Simulation summary

TiAl3 in I4/mmm, interstitial I, most stable site, I takes a site of Al and pushes that atom out, I next to 4 Ti and 8 Al, host Al displaced off the lattice sites, I taken from HI with release of H2 by r²SCAN+rVV10 on rescaled r²SCAN geometries (remark: not checked against measurements; the lowest interstitial has a host atom off its site, which may take a high barrier to reach; a lower, broken-up form of the interstitial isn't counted) => energy of solution ΔE_sol (ZPE not included) 4.98 eV, E_sol incl. r2SCAN ZPE 5.00 eV
CH3OH* on Br-precovered Mo(321), 6.3 Br nm⁻², surface cell area 1.11 nm² by RPBE//rev-vdW-DF2 (remark: the same calculation in rev-vdW-DF2 missed its lab check on clean surfaces) => adsorption energy ΔE_ads (exothermic negative) 0.07 eV, adsorption energy penalty vs. the clean surface (positive = weaker binding) 0.52 eV
C atom replacing Si at the coincident-lattice interface between tetragonal MoSi2(110) and the Si-terminated (111) face of 3C-SiC, solute coverage 1 atom per 0.71 nm², 4:9 coincidence cell, 0.1° rotation, SiC strained -2% and -2.3% by DFT (PBEsol) (remark: the same calculation in r2SCAN missed its lab check; an idealized interface, with no sites tried inside the SiC; a lower, rearranged form isn't counted; includes a transfer of charge that parted faces wouldn't have) => Rice-Wang change in cleavage work per impurity atom (negative when embrittling), impurity left on the SiC side of the cleaved interface -0.86 eV
monoclinic HfO2 in P21/c, C on O's site next to La on Hf's site, charge +2, spin 1/2, on the O site with 3 Hf at a mean 2.08 Å, about C1 symmetry, nucleus: O with 4 Hf at 2.10 to 2.23 Å, 2.65 Å from the atom with the most spin by HSE06 hybrid DFT => local p-channel spin population (PAW-sphere projection) 0.012 electrons